* MgAl<sub>2</sub>O<sub>4</sub> spinel, interstitial platinum (Pt<sub>i</sub>): DFT (r2SCAN) (remark: the spin is unsure; a lower state may be missing; the guest may have taken a host atom's site) unpaired electron count at charge +4 0.0, unpaired electron count at charge -2 0.0